DFT results

Within r²SCAN, the (100) surface of KNa4I5 in Immm (6.9 Å film) is found to have a surface energy of 0.2 J m-2.

Within HSE, the (010) face of ordered Ga₀.₂Al₀.₈P₀.₈As₀.₂ in Cm (3.9 Å thick film) is found to have a mean distance to the closest neighbouring atom of 2.296 Å, a film thickness measured between the outermost atomic centers of 2.640 Å and a shortest interatomic contact of 2.279 Å.

Within OFR2, a Sr(Ac) center in actinium scandium oxide (AcScO₃) in Imma (1 out of 8) (remark: doubtful: the moment doesn't fit the electron count, so bands are partly filled on this k-mesh) is found to have a calculated max. energy gap near EF of 4.211 eV and a calculated E_LUMO − E_HOMO of 0.000 eV.

Within HSE, a Sb(Se) center (site 1 of 6) in a sheet of ordered W₀.₂Mo₀.₈S₀.₈Se₁.₂ (1 out of 12) (remark: doubtful: the run may have ended in a false, metastable or unconverged electronic or spin state) is found to have an electron work function of 5.7 eV.

A neutral V(F) center in cubic FeZrF₆ (cell size N_atoms = 32) was studied in r2SCAN+rVV10 (remark: doubtful: the run may have ended in a false, metastable or unconverged electronic or spin state), where its near-Fermi-level density of states (DOS, window half-width ≈ 0.4 eV) equals 0.175 states/eV per atom and its spin polarisation in the vicinity of the Fermi level equals -99.94 %.

Within GGA-PBEsol, a neutral Cu vacancy in TaNb4Cu4Si4 in I4/m (26-atom cell, from the pure elements) is found to have a formation enthalpy of 1.4 eV.

Within mBJ, a neutral V(Li) center (site 2 of 2) in lithium chromium chloride (Li₅CrCl₈) in Cmmm (cell size N_atoms = 28) is found to have a net spin magnetic moment per cell of 5 μ_B and a maximum local spin moment of 2.430 μ_B.

Within HSE, ScCr₅ intermetallic in C2/m is found to have an enthalpy of formation of 1.2 eV atom⁻¹.

Within HSE, the (110) face of MgMnAu₂ intermetallic in Fm-3m (9.0 Å thick film) is found to have an electron work function of 4.2 eV.

A Gd(Cd) center in chalcopyrite CdSnAs₂ (1 out of 8) was studied in HSE, where its calculated max. energy gap near EF equals 0.381 eV and its calculated E_LUMO − E_HOMO equals 0.000 eV. In the lab, undoped CdSnAs2 (chalcopyrite, I-42d) shows a band gap of 0.26 eV.

The (100) face of MnCo₃ intermetallic in I4/mmm (6.9 Å thick film) was studied in HSEsol (remark: doubtful), where its electron work function equals 4.2 eV.

Within evGW@r2SCAN, Ti₄N₄SO in Cm is found to have a calculated band-gap energy of 3.9 eV.